DFT results

- Cs3 Fe1 O4 (Imm2): r2SCAN+U shifted to the HSE06 gap n (E ∥ a, λ = 589 nm) 1.88, real part of the refractive index for E ∥ b at 589 nm 2.02, refractive index at 589 nm for light polarized along c 1.87
- Au1 Mg2 Zn1 (P4/mmm): DFT (r2SCAN) PDOS(E_F) of gold 5d orbitals per eV per atom of Au 0.041, PDOS(E_F) of zinc 3d orbitals per eV per atom of Zn 0.004
- Co1 Pt1 Sc2 (P4/mmm): DFT (r2SCAN) magnetic moment 0.17 μB per atom
- Co1 In3 La4 (P4/mmm): DFT (r2SCAN) magnetic moment 0.07 μB per atom
- C₁₄H₁₅ClN₂O₂S (P1̄): hybrid DFT (HSE06) calculated band gap E_g 3.78 eV
- C₁₄H₁₂F₂N₄O₄ (Cc): r2SCAN+rVV10 volume per atom 9.7 Å³/atom
- Au4 La3 Zn4 (Immm): DFT (r2SCAN) interband part of Im ε(ω) at a photon energy of 0.5 eV 94, interband part of Im ε(ω) at a photon energy of 0.75 eV 65, interband part of Im ε(ω) at a photon energy of 1 eV 40, interband part of Im ε(ω) at a photon energy of 1.25 eV 25, interband part of Im ε(ω) at a photon energy of 1.5 eV 18, interband part of Im ε(ω) at a photon energy of 2 eV 12
- Ge2 La1 Mg1 Pd1 (I4̄m2): DFT (r2SCAN) PDOS(E_F) of lanthanum 5d orbitals per eV per atom of La 0.44, PDOS(E_F) of lanthanum 4f orbitals per eV per atom of La 0.071, PDOS(E_F) of palladium 4d orbitals per eV per atom of Pd 0.17, PDOS(E_F) of germanium 4s orbitals per eV per atom of Ge 0.020, PDOS(E_F) of germanium 4p orbitals per eV per atom of Ge 0.25
- Ag3 Ni4 O12 Sr1 (Im3̄): hybrid DFT (HSE06) calculated bandgap E_g for a single spin orientation 2.55 eV
- Br1 P1 Sr1 Zn1 (R3̄m): r2SCAN+rVV10 E_f -1.37 eV per atom
- K2 O6 Sn1 Te1 (R3): DFT (r2SCAN) mean Bader charge on potassium atoms 0.87 e, mean Bader charge on tin atoms 2.54 e, mean Bader charge on tellurium atoms 3.37 e, mean Bader charge on oxygen atoms -1.27 e
- Br12 Cs4 Mn1 Sb2 (R3̄m): r2SCAN+U+rVV10 abs(m_spin) on Mn (SOC) 4.51 μ_B
- Ge1 Nb2 Se4 (P2₁/c): hybrid DFT (HSE06) calculated band gap E_g 0.22 eV
- O9 Pb3 Ti2 Zr1 (Pmm2): DFT (r2SCAN) m*_DOS (electrons) 3.6 mₑ, conduction-band effective DOS at 300 K 1.7e+20 cm⁻³, energy offset of the second conduction band from the first 0.45 eV, valence-band hole effective mass 0.59 mₑ, valence-band density-of-states effective mass 0.83 mₑ, effective density of states in the valence band at 300 K 1.9e+19 cm⁻³
- Hf2MoCo (P4/mmm): DFT (r2SCAN) 11 component of the elastic stiffness tensor in Voigt notation 234 GPa, 12 component of the elastic stiffness tensor in Voigt notation 135 GPa, 13 component of the elastic stiffness tensor in Voigt notation 98.8 GPa, 33 component of the elastic stiffness tensor in Voigt notation 265 GPa, 44 component of the elastic stiffness tensor in Voigt notation 65.0 GPa, 66 component of the elastic stiffness tensor in Voigt notation 71.0 GPa
- Fr2AcAgCl6 (Fm-3m): r2SCAN+rVV10 VBM-referenced center of mass of the occupied Cl 3p partial DOS -2.42 eV
- Ca2 Ga1 Rh1 (P2₁/m): DFT (r2SCAN) mean atoms-in-molecules (AIM) basin volume for Ca 15.8 Å³, mean atoms-in-molecules (AIM) basin volume for Rh 36.5 Å³, mean atoms-in-molecules (AIM) basin volume for Ga 30.1 Å³
- Ge1 O1 Sc1 (P4/nmm): DFT (r2SCAN) EFG V_zz (Sc) 2.48 ×10²¹ V/m², electric field gradient asymmetry η at the scandium nucleus 0.00, magnitude of e²qQ/h at the Sc site 13.2 MHz, highest pure quadrupole resonance frequency of scandium 2.83 MHz, EFG V_zz (Ge) -10.7 ×10²¹ V/m², electric field gradient asymmetry η at the germanium nucleus 0.00
- Co2RhPd (P4/mmm): DFT (r2SCAN) plasma frequency ω_p 6.61 eV, rms electron group velocity at E_F 5.46 ×10⁵ m/s, ρ·λ 7.49 ×10⁻¹⁶ Ω m², min. plasma freq. 6.12 eV, plasma frequency along the direction where it is highest 6.84 eV, ρλ product along the best axis 6.46 ×10⁻¹⁶ Ω m²
- B4 Zr3 (Immm): DFT (r2SCAN) (remark: metallic, and in good metals electrons carry most of the heat) electronic thermal conductivity κ_e at 300 K estimated using the Wiedemann-Franz law 36 W/(m K), Pugh's ratio B/G 1.16, longitudinal elastic wave velocity (v_l) 8.26 km/s, shear-wave speed c_s 5.23 km/s, v_m 5.75 km/s, Debye temp. 745 K, lower limit of lattice thermal conductivity 2.0 W/(m K)
- Mg1 Rh5 Sc4 (P4/mmm): DFT (r2SCAN) R(450 nm) 33 %, R(550 nm) 49 %, R(633 nm) 59 %, R(650 nm) 61 %
- C₂₀H₃₆N₂O₄ (P1̄): r2SCAN+rVV10 E_f -0.27 eV per atom
- Cu1 K1 Na2 O2 (I4mm): r2SCAN shifted to the HSE06 gap n_o(589 nm) 1.77, refractive index at 589 nm for light polarized along c 1.82
- Ge4 Pt3 Rh1 Y2 (P4̄m2): DFT (r2SCAN) interband part of Im ε(ω) at a photon energy of 3 eV 11, interband part of Im ε(ω) at a photon energy of 5 eV 8.2